{"compound": "Au3Cu7", "space_group": "C2/m", "method": "EAM (force field)", "shear modulus (Hill average) [GPa]": 23.60, "Young's modulus (Hill average) [GPa]": 66.07, "Poisson's ratio (Hill average)": 0.400, "longitudinal speed of sound in a polycrystal [km/s]": 3.331, "transverse speed of sound in a polycrystal [km/s]": 1.360, "elastic Debye temperature [K]": 192.6}
{"compound": "In3YLa2S6", "space_group": "No. 12", "method": "SevenNet-0 (machine-learned potential)", "shear modulus (Hill average) [GPa]": 17.29, "Young's modulus (Hill average) [GPa]": 45.80, "Poisson's ratio (Hill average)": 0.324, "longitudinal speed of sound in a polycrystal [km/s]": 3.835, "transverse speed of sound in a polycrystal [km/s]": 1.955, "elastic Debye temperature [K]": 215.7}
{"compound": "Pd6CrW", "space_group": "No. 25", "method": "PET-OMat-S (machine-learned potential)", "shear modulus (Hill average) [GPa]": 70.41, "Young's modulus (Hill average) [GPa]": 186.8, "highest zone-centre vibration of the computed cell [cm⁻¹]": 224.9, "Poisson's ratio (Hill average)": 0.326, "longitudinal speed of sound in a polycrystal [km/s]": 4.716, "transverse speed of sound in a polycrystal [km/s]": 2.396}
{"compound": "LiCu3", "space_group": "No. 221", "method": "SevenNet-0 (machine-learned potential)", "shear modulus (Hill average) [GPa]": 42.41, "Young's modulus (Hill average) [GPa]": 114.2, "elastic constant C11 [GPa]": 157.0, "elastic constant C12 [GPa]": 107.6, "elastic constant C44 [GPa]": 60.89, "Poisson's ratio (Hill average)": 0.347}
{"compound": "SiSSe", "space_group": "Pmm2", "method": "r2SCAN+D3(BJ)", "shear modulus (Hill average) [GPa]": 18.07, "Young's modulus (Hill average) [GPa]": 45.81, "Poisson's ratio (Hill average)": 0.268}
{"compound": "Mg4Cd2Se3S3", "space_group": "No. 1", "method": "PET-OMAD-S (machine-learned potential)", "shear modulus (Hill average) [GPa]": 14.91, "Young's modulus (Hill average) [GPa]": 40.82, "Poisson's ratio (Hill average)": 0.369, "longitudinal speed of sound in a polycrystal [km/s]": 4.438, "transverse speed of sound in a polycrystal [km/s]": 2.024, "elastic Debye temperature [K]": 232.6}
{"compound": "Mg2AgGaSeS3", "space_group": "Cm", "method": "r²SCAN", "shear modulus (Hill average) [GPa]": 20.27, "Young's modulus (Hill average) [GPa]": 54.76, "Poisson's ratio (Hill average)": 0.351, "longitudinal speed of sound in a polycrystal [km/s]": 4.917, "transverse speed of sound in a polycrystal [km/s]": 2.359}
{"compound": "MoTa4Si3C8", "space_group": "No. 156", "method": "PET-OMat-S (machine-learned potential)", "shear modulus (Hill average) [GPa]": 61.69, "Young's modulus (Hill average) [GPa]": 167.2, "elastic constant C11 [GPa]": 301.0, "elastic constant C12 [GPa]": 116.8, "elastic constant C13 [GPa]": 130.1, "elastic constant C33 [GPa]": 390.7}
{"compound": "MgAg2I4", "space_group": "No. 65", "method": "vdW-DF2", "shear modulus (Hill average) [GPa]": 10.48, "Young's modulus (Hill average) [GPa]": 27.94, "Poisson's ratio (Hill average)": 0.334, "longitudinal speed of sound in a polycrystal [km/s]": 2.874, "transverse speed of sound in a polycrystal [km/s]": 1.437}
{"compound": "Cd6PbS3Se4", "space_group": "No. 160", "method": "PET-OMAD-S (machine-learned potential)", "shear modulus (Hill average) [GPa]": 29.27, "Young's modulus (Hill average) [GPa]": 76.94, "elastic constant C11 [GPa]": 105.5, "elastic constant C12 [GPa]": 48.98, "elastic constant C13 [GPa]": 52.52, "elastic constant C33 [GPa]": 101.9}
{"compound": "Co3Fe", "space_group": "No. 59", "method": "PET-OMat-S (machine-learned potential)", "shear modulus (Hill average) [GPa]": 71.85, "Young's modulus (Hill average) [GPa]": 184.4, "highest zone-centre vibration of the computed cell [cm⁻¹]": 276.5, "Poisson's ratio (Hill average)": 0.283, "longitudinal speed of sound in a polycrystal [km/s]": 5.205, "transverse speed of sound in a polycrystal [km/s]": 2.862}
{"compound": "Be2Si2NAs3", "space_group": "C2", "method": "SevenNet-l3i5 (machine-learned potential)", "shear modulus (Hill average) [GPa]": 36.24, "Young's modulus (Hill average) [GPa]": 95.94, "Poisson's ratio (Hill average)": 0.324, "longitudinal speed of sound in a polycrystal [km/s]": 5.826, "transverse speed of sound in a polycrystal [km/s]": 2.975, "elastic Debye temperature [K]": 395.0}